First-principles data

adsorbed (CH3)3CNH2 on Si-terminated TaSi2(10-12) by rev-vdW-DF2 → shortest bond from adsorbate N to surface Si 2.04 Å, C-C bond length within the adsorbate 1.53 Å, C-N bond length within the adsorbate 1.51 Å